{"compound": "Al2GeSe", "space_group": "I-42d", "method": "r²SCAN+rVV10", "density [g/cm³]": 3.63, "energy above competing phases [meV/atom]": 19, "cohesive energy [eV/atom]": 3.98}
{"compound": "cubic intermetallic MnNi7", "space_group": "Fm-3m", "method": "DFT (PBEsol)", "density [g/cm³]": 9.12, "energy above competing phases [meV/atom]": 9, "states at Fermi level [per eV per atom]": 1.18}
{"compound": "monoclinic Ag4Ga3Sb(SO4)8", "space_group": "Cm", "system": "no spin", "method": "r²SCANh", "density [g/cm³]": 4.11}
{"compound": "tetragonal magnesium mercury selenide MgHgSe2", "space_group": "I-42d", "method": "r2SCAN meta-GGA", "density [g/cm³]": 5.71, "energy above competing phases [meV/atom]": 17, "cohesive energy [eV/atom]": 2.66}
{"compound": "Co2VGa", "space_group": "Fm-3m", "method": "r2SCAN meta-GGA", "density [g/cm³]": 8.47, "energy above competing phases [meV/atom]": -101, "cohesive energy [eV/atom]": 4.56, "states at Fermi level [per eV per atom]": 0.28}
{"compound": "triclinic Cu16In8GaAl7Se16S16", "space_group": "P1", "method": "r²SCANh", "density [g/cm³]": 4.83, "energy above competing phases [meV/atom]": 38}
{"compound": "ErTa3O9", "space_group": "P21/m", "method": "r2SCAN meta-GGA", "density [g/cm³]": 9.44, "energy above competing phases [meV/atom]": 1}
{"compound": "epsilon-nickel nitride", "method": "revTPSS", "density [g/cm³]": 8.29, "states at Fermi level [per eV per atom]": 0.55, "expt.": "Ni3N (hexagonal, P6322): density 7.66 g/cm³"}
{"compound": "orthorhombic intermetallic Y2ScNi", "space_group": "Pnma", "method": "r2SCAN meta-GGA", "density [g/cm³]": 4.78, "energy above competing phases [meV/atom]": 35, "cohesive energy [eV/atom]": 4.43, "states at Fermi level [per eV per atom]": 1.11}
{"compound": "tetragonal tantalum selenide Ta2Se", "space_group": "P4/nmm", "method": "r²SCAN+D4", "density [g/cm³]": 12.79, "energy above competing phases [meV/atom]": -3, "states at Fermi level [per eV per atom]": 0.64}
{"compound": "orthorhombic intermetallic FeIr5", "space_group": "Cmmm", "method": "r2SCAN meta-GGA", "density [g/cm³]": 20.22, "energy above competing phases [meV/atom]": 22, "cohesive energy [eV/atom]": 6.78, "states at Fermi level [per eV per atom]": 0.77}
{"compound": "BaTh31", "space_group": "Pm-3m", "method": "DFT (PBEsol)", "density [g/cm³]": 12.46, "energy above competing phases [meV/atom]": 44, "states at Fermi level [per eV per atom]": 1.26}